DFT results

r2SCAN gives an H atom (of a hydroxyl; nearest O at 0.984 and 1.84 Å; its O has Zn at 1.97 Å (which has 4 O), Zn at 2.05 Å (4 O), In at 2.22 Å (5 O)) at an O vacancy holding two H (charge +2; as one H on metal and a hydroxyl; the missing O was bonded to 3 Ga; nearest metals Ga at 1.6 Å, Ga at 2.1 Å, Ga at 2.7 Å, Ga at 2.9 Å and In at 3.4 Å) in amorphous InGaZnO4 generated with a cooling rate of 3 K/ps (remark: such values missed their lab check, which had only other elements; a learned potential made the glass; includes a lasting rearrangement of the glass) a ²H quadrupole coupling constant C_Q of 0.239 MHz and a quadrupolar asymmetry parameter η_Q of 0.01.